## interstitial H near the interface of SiO2 on the polar faces of 4H-SiC (model 3), 4.7 Å into the 4H-SiC from interface 2, the C face, (000-1), of 4H-SiC against SiO2, bonded to 1 C at charge +1, bonded to 3 Si at charge -1
HISS results
remark: one site in one model; a metastable level in HSE06; the same calculation in HSE06 missed its lab check
transition level above valence band of 4H-SiC (+1/0): 2.75 eV
transition level above valence band of 4H-SiC (0/-1): 1.59 eV

## bixbyite In2O3, Cd_In, charge +1, spin 1, on the In site with 6 O at a mean 2.19 Å, about C2 symmetry, nucleus: In with 6 O at 2.12 to 2.29 Å, 2.29 Å from the atom with the most spin, mean of 2 alike
HSE06 results
remark: a lower, rearranged state exists; the isotropic part lacks core polarization
principal ¹¹⁵In hyperfine value (smallest in size): -28.9 MHz
principal ¹¹⁵In hyperfine value (middle in size): -29.8 MHz
principal ¹¹⁵In hyperfine value (largest in size): -31.8 MHz

## alpha-GaN, v_N–Mn_Ga, charge +3, spin 2, about Cs symmetry, nucleus: Ga with 4 N at 1.92 to 1.99 Å, 3.13 Å from the atom with the most spin, mean of 2 alike
PBEsol on HSE06 geometries results
remark: the isotropic part lacks core polarization
isotropic ⁶⁹Ga hyperfine coupling a: 9.61 MHz
axial ⁶⁹Ga hyperfine coupling b (A∥ = a + 2b): 0.73 MHz

## Al(C2H5)Cl2* → Al(C2H5)Cl* + Cl* on Al/Ru-terminated RuAl(110)
r²SCAN+rVV10//rev-vdW-DF2 results
remark: the same calculation in rev-vdW-DF2 missed its lab check; the saddle is mainly another motion than the bond's breaking; the slab's lower magnetic state isn't used
activation barrier from the adsorbed reactant: 0.26 eV
energy of the transition state relative to the gas-phase reactant: -2.43 eV

## monoclinic ZrO2 (P21/c), N_O–N_O, charge +2, spin 1, on the O site with 3 Zr at a mean 2.09 Å and the O site with 3 Zr at a mean 2.09 Å, about C1 symmetry
r²SCAN on HSE06 geometries results
remark: such values missed their lab check; the ground state is unsure; not corrected for spin contamination; values under 150 MHz may be the supercell's
zero-field splitting D (spin-spin part only): 17627 MHz
size of the zero-field splitting E (spin-spin part only): 71 MHz

## VC (Fm-3m), O_i, O pushes one C aside and takes its lattice position, H2O/H2 atmosphere at 1 bar of each gas, barring compound formation
r²SCAN+rVV10 on rescaled r²SCAN geometries results
remark: not checked against measurements; run without spin, though r2SCAN would give the crystal moments
log10 of the solubility in O atoms per host atom (100 °C): -34.7
log10 of the solubility in O atoms per host atom (400 °C): -19.8
log10 of the solubility in O atoms per host atom (800 °C): -12.7

## hydroxylated monoclinic HfO2(-111), with 2.3 terminal OH, 2.3 bridging OH and 2.3 H2O per nm², C atom (in C5H7O2; bonded to H and 2 C) of reacted acetylacetone (enol) (split into C5H7O2 (on Hf) and H (on O)), coverage 0.76 per nm²
HSE06 ΔSCF on r²SCAN+rVV10 geometries results
remark: not checked against measurements; other products may be lower
core-level C 1s binding-energy shift (relative to C bonded to H and 2 C in gaseous Hacac): -1.13 eV

## Os (P63/mmc), Se replacing Os at the I_2 fault, (0001) plane,
r2SCAN results
remark: not checked against measurements; the reference site may not be converged
segregation energy (on the site nearest the fault plane, negative if bound): -0.874 eV

## bare rutile GeO2(110), ordered monolayer of the thiol C6H6S (R-SH → RS* + H*, R = phenyl, H* on a surface anion), 3.74 molecules per nm², 2 per cell
rev-vdW-DF2 results
remark: this kind of calculation missed its lab check; sensitive to the slab's thickness
monolayer thickness (from the uncoated surface's top atom to the molecules', not counting H): 4.6 Å

## gas-phase dissociation VPhCl3 → VCl3 + Ph
r²SCAN-D4//ωB97X-D3(BJ) results
remark: not checked against measurements
bond dissociation energy at 0 K: 2.37 eV

## reaction Rh(EtCp)(chd)* → Rh(chd)* + (EtCp)* on Rh(111) precovered with 5.7 NH per nm², 1.57 nm² cell, chd: 1,3-cyclohexadiene
harmonic transition-state theory on r²SCAN+rVV10//rev-vdW-DF2 results
remark: the same calculation in rev-vdW-DF2 missed its lab check on clean surfaces' barriers; DFT didn't follow the whole path; the slab's lower magnetic state isn't used; may be too fast, as any rise to the separated fragments isn't counted
log10 of the forward rate constant in s⁻¹ (200 °C): -8.0
log10 of the forward rate constant in s⁻¹ (300 °C): -4.4
log10 of the forward rate constant in s⁻¹ (400 °C): -1.8
log10 of the reaction probability per collision from the gas (300 °C, if the layer doesn't block it): -11.9

## single Al adatom on bare CoSi2(111), ending in a Si-Co-Si trilayer
transition-state theory on RPBE with r²SCAN+rVV10's prefactor results
remark: the same calculation in r2SCAN+rVV10 missed its lab check on barriers
rate per path of hopping in the easiest direction (25 °C): 0.00020 s⁻¹
rate per path of hopping in the easiest direction (100 °C): 0.45 s⁻¹
rate per path of hopping in the easiest direction (250 °C): 3100 s⁻¹
rate per path of hopping in the easiest direction (400 °C): 410000 s⁻¹

## a-Ga-Zn-O (cation ratio Ga:Zn = 5:1), O atom (neighbours Ga at 1.85 Å (which has 4 O), Ga at 1.93 Å (5 O), Ga at 1.98 Å (5 O)), non-defective cell, melt-quench realization 1, spectrum broadened by 1 eV, photon energies calibrated using the experimental ZnO peak
r²SCAN with a full core hole results
remark: such values missed their lab check; a learned potential made the glass
onset of the O K-edge absorption (where the cross-section reaches 0.25 Mb): 532.60 eV
centroid of the O K-edge absorption (over 528 to 548 eV): 539.07 eV
peak energy of the O K-edge absorption (1st of 4 peaks): 534.9 eV
peak energy of the O K-edge absorption (2nd of 4 peaks): 537.5 eV
peak energy of the O K-edge absorption (3rd of 4 peaks): 540.9 eV
peak energy of the O K-edge absorption (4th of 4 peaks): 543.9 eV

## bare (110)-oriented molybdenum surface, surface Mo atom (bonded to 10 Mo, and to O of the adsorbate; 0.1 Å above the adsorbate-free surface's top heavy atom; one of 2 alike) beside intact adsorbed SO2, surface coverage 0.89 nm⁻²
r²SCAN+rVV10 results
remark: at best metastable, as a reacted form is lower
shortest bond length Mo-Mo: 2.64 Å
longest bond length Mo-Mo: 3.17 Å
bond length Mo-O (to the adsorbate): 2.11 Å

## a-In–Ga–Zn–O with cation ratio In:Ga:Zn = 2:3:1, Zn atom (bonded to 4 O at 1.90 to 2.14 Å), undefected host, quenched structure no. 5
r2SCAN results
remark: such values missed their lab check; a learned potential made the glass
quadrupole coupling C_Q of ⁶⁷Zn: -32.5 MHz
field-gradient asymmetry η: 0.24

## amorphous In-Zn oxide (In:Zn = 1:5), Zn atom (bonded to 4 O; to 5 O without the defect; 3.66 Å from the defect) at an O vacancy (charge +2; the missing O was bonded to 2 In and 2 Zn; nearest metals In at 2.2 Å, Zn at 2.2 Å, In at 2.4 Å, Zn at 2.5 Å and Zn at 3.2 Å)
r2SCAN results
remark: such values missed their lab check; a learned potential made the glass; the structure isn't a minimum in HSE06
quadrupole coupling C_Q of ⁶⁷Zn: 21.5 MHz
field-gradient asymmetry η: 0.56

## rutile TiO2 (P42/mnm), Re_Ti, N↑ − N↓ equivalent to 3 μB at q = 0 and 4 μB at q = -1
HISS results
remark: the spin is unsure; depends on the cell's size; the host also self-traps holes; such values missed their lab check
emission width at 0 K (hole capture at charge -1): 0.64 eV

## a-In–Ga–Zn–O with cation ratio In:Ga:Zn = 2:1:1, O atom (bonded to 2 In and 2 Ga; to 2 In, 2 Ga and 1 Zn without the defect; 3.79 Å from the defect) at an O vacancy with one H 2.1 Å away (charge -1; as H on metal; the missing O was bonded to 2 Ga and 1 Zn; the metals nearest to the vacant site are Ga at 1.6 Å, Zn at 1.9 Å, Ga at 1.9 Å, Ga at 2.7 Å and Zn at 3.4 Å)
HSE06 on r²SCAN geometries results
remark: such values missed their lab check; a learned potential made the glass; it may ionize in a larger cell; metals trap two of the electrons, and in HSE06 such forms are almost never as stable as charge +1; the sign means little, as η is near 1
quadrupole coupling C_Q of ¹⁷O: -3.05 MHz

## OH/H-terminated AlN(10-10) (one OH on each surface Al, one H on each surface N), band of the O-H stretch of weakly hydrogen-bonded OH bonded to Al (4 modes per cell) at the reacting site before the step O-H* + HfCl4 → O-HfCl3* + HCl, in-plane cell area of 0.9 nm²
r²SCAN+rVV10 results
harmonic wavenumber of the band's lowest mode: 3751 cm-1
harmonic wavenumber of the band's highest mode: 3760 cm-1

## SiH3CH3* → CH3* + SiH3* step on a mixed Ni/Si-terminated NiSi(111) slab carrying 6.9 co-adsorbed Cl per nm², in-plane cell area 1.16 nm²
rev-vdW-DF2 results
remark: this method missed its lab check on clean surfaces' barriers; the layer rearranges into a higher form than its reference, and a lower one may exist; the barrier may be too high, as the path starts above the reactants' lowest state; the saddle has no imaginary mode on a rigid slab
reverse activation barrier from the separately adsorbed products: 2.03 eV

## rutile GeO2 (P42/mnm) doped with W on 2.08% of the Ge sites (7.5×10²⁰ cm⁻³), periodic array of neutral dopants, at the undoped r2SCAN lattice, site symmetry mmm
r2SCAN results
remark: not checked against measurements; another form is close in energy, and other methods may prefer it; dopant states pin the Fermi level, so the carrier count is an estimate
change from spin-orbit coupling in the Fermi level's depth in the band (undoped host with as many electrons in rigid bands): 0.000 eV

## elementary step CHNCH* + * → CHNC* + H* on Pt(111)
rev-vdW-DF2 results
remark: this method missed its lab check
activation barrier from the adsorbed reactant: 0.91 eV

## pristine (0001) face of beta-Si3N4, band of the Si-C stretch of CH3 bonded to two Si (one mode per cell) at the reacting site after the step SiMe3(NMe2) → SiMe3* + NMe2*, in-plane cell area of 1.5 nm²
rev-vdW-DF2 results
remark: such values missed their lab check in r2SCAN+rVV10; the product may have lower forms; less sure, as it couples to atoms that were held
harmonic wavenumber: 610 cm-1

## CoH(PF3)4* → CoH(PF3)3* + PF3* step on a mixed Co/Si-terminated CoSi(100) slab carrying 10.2 co-adsorbed H per nm², in-plane cell area 1.56 nm²
harmonic transition-state theory on rev-vdW-DF2 results
remark: this method missed its lab check on clean surfaces' barriers; only an estimate, as no saddle converged; may be too fast, as any rise to the separated fragments isn't counted
log10 of the forward rate constant in s⁻¹ (200 °C): -11.6
log10 of the forward rate constant in s⁻¹ (300 °C): -7.6
log10 of the forward rate constant in s⁻¹ (400 °C): -4.9
log10 of the reaction probability per collision from the gas (300 °C, if the layer doesn't block it): -20.6